Computed values

CCSD(T)//ωB97X-D3(BJ) predicts that the gas-phase dissociative electron attachment e⁻ + FeF(CO)3 → FeF(CO)2⁻ + CO (remark: not checked against measurements; some of this molecule's thresholds have a large triples correction; a ground state's spin is unsure) has a minimum energy thermochemically required for the reaction at 0 K of -1.10 eV. B2GP-PLYP-D3(BJ)//ωB97X-D3(BJ) predicts that the gas-phase dissociative electron attachment e⁻ + Cr(CO)4(PMe3) → Cr(CO)3(PMe3)⁻ + CO (remark: not checked against measurements; a ground state's spin is unsure; spin-contaminated) has a minimum energy thermochemically required for the reaction at 0 K of 1.23 eV.